Q: What does r2SCAN give for a (021) slab of Ni₄ScSi in Cccm (without spin polarization)?
A: The surface energy γ is 2.10 J m-2.

Task: estimate the r2SCAN result for Al₂MnTi in P4/mmm.
Answer: shear modulus of elasticity 71 GPa and Young's modulus 173 GPa

Q: What does r2SCAN+rVV10 give for Bi₃Sc₄Te in Cmmm?
A: The enthalpy of formation is -0.98 eV per atom.

Q: What does r2SCAN+rVV10 give for RuOsTe4 in P212121?
A: The shear modulus of elasticity is 86 GPa and the Young's modulus is 211 GPa.